First-principles data

At the DFT (PBE) level, Sn3GeTe2Se2 [Cm, monoclinic] shows a theoretical band gap of 0.00 eV.